Simulation summary

## MnP-type PdSi [Pnma], (100) surface, 11.1 Å film
DFT-PBE results
E$_{vac}$ − E$_{F}$: 4.81 eV

## MnFe$_{3}$N [R$\bar{3}$m]
rSCAN results
density of electronic states g(E) within roughly 0.4 eV on either side of the Fermi level: 0.615 states/eV per atom
spin polarization ratio near the Fermi energy: -62.21 %
largest atomic spin magnetic moment: 3.694 Bohr magnetons

## Y$_{2}$Sc$_{3}$N$_{5}$ (100) surface [C2/m], 19.1 Å thick layer
DFT (LDA) results
EA: 2.84 eV

## FePd [R-3m], (10-10) surface, 4.7 Å film
DFT-PBE results
density of electronic states g(E) within roughly 0.2 eV on either side of the Fermi level: 0.791 states/eV per atom
spin polarization ratio near the Fermi energy: -58.52 %
largest atomic spin magnetic moment: 2.985 Bohr magnetons